compound; space group; theory; remark; EO coefficient r33 [pm/V]; EO coefficient r23 [pm/V]; EO coefficient r13 [pm/V]; EO coefficient r51 [pm/V]; EO coefficient r42 [pm/V]
GeO₂ (germanium dioxide); Pna2₁; r2SCAN; signs depend on the cell's orientation; -1.44; 1.17; 1.15; 0.78; 0.46